Hf(NMe2)4 adsorbed on GaAs(110), with one OH on each top Ga and one H on each top As (coverage 0.74 per nm², intact) was studied in r2SCAN+rVV10 (remark: the surface is metastable, as it has a lower form; at best metastable, as a reacted form is lower in r2SCAN+rVV10; a bond of the surface opens), where its shortest bond length between an Hf atom of the adsorbate and an O atom of the surface equals 2.15 Å, its shortest bond length between an N atom of the adsorbate and an Ga atom of the surface equals 1.95 Å, its largest-magnitude change in Hf-N bond length on adsorption (signed) equals 0.308 Å and its largest-magnitude change in C-N bond length on adsorption (signed) equals 0.030 Å. Within ωB97M-V/C-PCM//B3LYP-D4, the H3PO4-aided aqueous reaction of water with the SiGe model cluster SiH2(GeH3)-OH that breaks the Si–O bond (plus 3 explicit H2O, etchant conc. 1 M, proceeding associatively) (remark: this method missed its lab check) is found to have a Gibbs free energy of the reactant complex relative to the separated reactants at 25 °C of 20.0 kJ/mol, a Gibbs free energy change for forming the intermediate adduct from the separated reactants at 25 °C of 70.5 kJ/mol and a Gibbs free energy of the product complex relative to the separated reactants at 25 °C of 19.0 kJ/mol. The band of the C-H stretch of CH3 bonded to N (one mode per cell) at the reacting site after the step O-H* + HfCp(NMe2)3 → O-Hf(NMe2)3* + CpH on α-cristobalite SiO2(101) with 4.9 single silanols per nm² (1.6 nm² cell) was studied in PBEsol (remark: not checked against measurements; the product may have lower forms; rough, from few k-points), where its IR intensity per cell summed over both in-plane directions equals 1.8 km/mol. Within RPBE//rev-vdW-DF2, the bond-breaking step ZnCl2* → ZnCl* + Cl* on zinc-precovered ruthenium (0001), 15.7 Zn nm⁻² (in-plane cell area 1.02 nm²) (remark: this method puts whole depositions too far uphill) is found to have a reaction energy relative to isolated adsorbed species, without coadsorbate interactions of -0.07 eV. Within r2SCAN-D4/SMD//B3LYP-D4, SiF3-N(SiH3)2 + H2O2 (O-O intact) in aqueous solution, Si-N bond cleavage (silicon nitride cluster model) (plus 3 explicit H2O, etchant conc. 1 M, proceeding associatively) (remark: this method missed its lab check; the change with temperature is unreliable; ωB97M-V's Si-N barriers are far below those from measured etch rates) is found to have a decadic logarithm of the Eyring–Polanyi rate per bond in s⁻¹ at 80 °C with etchant at 1 mol dm⁻³ of 3.8. Within HISS, the H–vacancy complex (H_i–V_C) in carbon (C) [Fd-3m] (overall spin moment 0 μB when the defect charge is +1, 1 μB when it is 0) (remark: may be a broken-symmetry spin state; this method missed its lab check) is found to have a charge-state transition level (+1/0) referenced to the VBM of 0.50 eV and a donor ionization energy (+1/0) of 5.52 eV. anatase TiO2(001) with 0.8 HCl per nm² adsorbed on the clean surface (surface area of 1.28 nm² per cell) was studied in r2SCAN+rVV10 (remark: a rebuilt layer, which a real surface needn't reach; the starting surface has a lower form), where its mean QTAIM (Bader) atomic charge in the starting surface, surface O subsequently bonded to 1 added H equals -1.10 e, its Q_Bader (mean, after modification) of surface O bonded to 1 added H equals -1.14 e, its dbb(O–Ti), mean over intact back bonds, before modification, surface O bonded to 1 added H equals 1.742 Å and its final mean length of surviving O–Ti back bonds at surface O coordinated by 1 added H equals 1.754 Å. An O atom (bonded to 3 In and 1 Ga; 3.98 Å from the defect) at interstitial H (charge +1; as a hydroxyl; nearest metals Zn at 2.4 Å, Zn at 2.5 Å, Zn at 2.5 Å, In at 2.6 Å and In at 3.0 Å) in In-Ga-Zn oxide (amorphous, 2:1:2 metal atomic ratio) was studied in HSE06 on r2SCAN geometries (remark: such values missed their lab check; a learned potential made the glass; includes a lasting rearrangement of the glass), where its NQCC C_Q for ¹⁷O equals 3.12 MHz. A Zn atom (bonded to 4 O; 3.45 Å from the defect) at an O vacancy with one H 2.9 Å away (charge -1; as H on metal; the missing O was bonded to 1 In and 3 Zn; the metals nearest to the vacant site are Zn at 1.5 Å, Zn at 1.6 Å, Zn at 1.9 Å, In at 2.7 Å and In at 2.9 Å) in a-In-Zn-O (cation ratio In:Zn = 1:2) was studied in HSE06 on r2SCAN geometries (remark: such values missed their lab check; a learned potential made the glass; metals trap two of the electrons, and in HSE06 such forms are almost never as stable as charge +1), where its nuclear quadrupole coupling constant C_Q of ⁶⁷Zn equals -11.5 MHz. The ligand transfer F* + SiHCl(CH3)2 → Cl* + SiHF(CH3)2, which hands Cl to a top Ga atom (originally bonded to 5 F) on non-crystalline GaF3 (surface area of 1.39 nm² per cell) was studied in r2SCAN+rVV10 (remark: one site of one small amorphous model), where its length of the newly formed Cl-Ga bond in the product equals 2.08 Å. A surface Cu atom (bonded to 9 Cu, and to N of the adsorbate; 0.1 Å above the adsorbate-free surface's top heavy atom) beside intact adsorbed SiH3(NMe2) on bare Cu(111) (coverage 1.14 per nm²) was studied in r2SCAN+rVV10, where its minimum bond distance r_min(Cu–Cu) equals 2.49 Å, its largest bond length d(Cu–Cu) equals 2.62 Å and its Cu–N bond length to the adsorbate equals 2.18 Å. cobalt (Co) [Fm-3m] (under uniaxial tension along [100], all other stress components relaxed) was studied in PBEsol (remark: past the first instability in PBEsol), where its true stress in tension at 30% strain equals 40.1 GPa, its true stress in tension at 32.5% strain equals 40.6 GPa, its true stress in tension at 35% strain equals 41.0 GPa, its true stress in tension at 37.5% strain equals 41.0 GPa, its true stress in tension at 40% strain equals 40.9 GPa and its true stress in tension at 42.5% strain equals 40.8 GPa.